Hg substituting for Ga (5-fold site) in La2Pt4Ga3Si (C222) (1 in 9) was studied in PET-OMat-S (machine-learned potential), where its substitution energy equals 1.35 eV.

Within PET-OMat-S (machine-learned potential), Al replacing In (AlIn) (site 4 of 4) in In6P5As (Pmm2) (sublattice concentration 1/12) is found to have a substitution energy of -0.65 eV.

Ti replacing W (TiW) in bismuth tungstate (Aea2) (sublattice concentration 1/4) was studied in r2SCAN+rVV10, where its substitution energy equals 1.07 eV.

Te replacing P (TeP) in In4N2PAs (P3m1) (sublattice concentration 1/4) was studied in HSE, where its substitution energy equals 0.60 eV.